When the band of the Hf-O stretch of OH bonded to Hf (one mode per cell) at the reacting site after the step (O)2Hf(NEtMe)2* + H2O → (O)2Hf(NEtMe)(OH)* + HNEtMe (earlier: Hf(NEtMe)4 binds at O-H and loses NEtMe as HNEtMe, then the grafted group loses NEtMe as HNEtMe to another O-H) on OH-terminated amorphous SiO₂ (4.1 OH nm⁻²) (computational cell 1.5 nm² in area) is calculated with r2SCAN+rVV10 (remark: not checked against measurements; one small patch, and a learned potential made the glass; the product may have lower forms; less sure, as it couples to atoms that were held), the integrated IR absorption intensity per cell, polarised along the surface normal is 88 km/mol.
We ran PBEsol on the band of the bend of CH bonded to two C and three Mo (mixed with the bend of CH bonded to two C, Mo and Pt; the 2nd highest in wavenumber of 4 such; one mode per cell) at the reacting site after the step Pt(MeCp)Me3 → Pt(MeCp)Me2* + Me* on adsorbate-free Mo(110) (computational cell 1.1 nm² in area) (remark: not checked against measurements; other bonds also changed, which the equation doesn't show; the product may have lower forms) and found that its integrated IR absorption intensity per cell, polarised along the surface normal is 1.4 km/mol.
When the band of the O-H stretch of hydrogen-bonded OH bonded to Hf and Si (one mode per cell) at the reacting site after the step O-H* + HfCl4 → O-HfCl3* + HCl on fully OH-covered Si-face 4H-SiC(0001) surface (one OH on each surface Si) (computational cell 1.0 nm² in area) is calculated with rev-vdW-DF2 (remark: not checked against measurements; an idealized termination; the product may have lower forms), the integrated IR absorption intensity per cell, polarised along the surface normal is 13 km/mol.
When the band of the P-H stretch of PH bonded to Ga, In and P (one mode per cell) at the reacting site before the step Zn(CH3)2(g) + H* → ZnCH3* + CH4(g) (at a surface P atom; with one H on each dimer) on H-covered In0.5Ga0.5P(001)-2×2 (1.3 nm² cell) is calculated with rev-vdW-DF2 (remark: not checked against measurements), the integrated IR absorption intensity per cell, polarised along the surface normal is 2.5 km/mol.